Calculated properties

NaSn₂I₃Br₂ (space group Cmcm)
functional: r2SCAN meta-GGA
formation energy per atom: -0.9 eV atom⁻¹

AgZnF₄ (space group P4₂/m)
functional: r2SCAN meta-GGA
formation energy per atom: -1.9 eV atom⁻¹